Crystal, Symmetry, System, Functional, Remark, Solution energy relative to the elemental solute [eV]
Ta3Ni20B6, Fm-3m, dilute substitutional O on the B site (O(B)), r2SCAN, with a chemical potential of -1.15 eV for the replaced atom, 0.32